CaSc2ZrO6 (R-3) by DFT-PBEsol -> C13 74.69 GPa, C33 231.1 GPa, C44 63.28 GPa, VRH Poisson's ratio 0.277, longitudinal wave velocity of the polycrystalline aggregate 7.718 km s⁻¹, speed of sound (shear waves, polycrystal) 4.288 km s⁻¹
Sr2MgPbTe4 (P2/m) by DFT-r2SCAN -> calculated minimum direct band gap 2.483 eV
Cd3Hg3S2Se4 (P3m1) by DFT-PBEsol (remark: without LO-TO splitting) -> ω_max(Γ) 276 cm^-1
MgSc2HfN4 (P2/m) by DFT-r2SCAN -> formation energy -1.91 eV atom⁻¹
LaScCu2 (Fm-3m) by DFT-PBEsol -> volume per atom 20.1 Å³/atom
Cu3Al (R-3m) by r2SCAN+SOC -> calculated electronic band gap 0.00 eV
BaCaNi (P21/m) by PBEsol+DMFT -> calculated electronic band gap 0.00 eV
Ti4ZnInC2 (P-6m2) by PET-OMAD-S (machine-learned potential) -> modulus of rigidity (Hill average) 76.94 GPa, Young's modulus E in the Hill approximation 191.8 GPa, C11 258.1 GPa, C12 79.73 GPa, C13 63.55 GPa, C33 212.0 GPa
KNaIn2I2Br2 (P2/m) by PET-OMAD-S (machine-learned potential) -> θ_D from elastic constants 132.1 K
Pd4Ag3 (I4/mmm), on the lattice of Au4Ag3 by HISS -> near-Fermi-level density of states (DOS, window half-width ≈ 0.2 eV) 0.379 states/eV per atom
SrMoF6 (I4/m) by vdW-DF-C09 -> near-Fermi-level density of states (DOS, window half-width ≈ 0.2 eV) 0.973 states/eV per atom, spin polarization near the Fermi level 100 %, maximum site-projected spin moment 1.615 μB
Rb4MgP2 (R-3m) by DFT-r2SCAN -> calculated electronic band gap 0.73 eV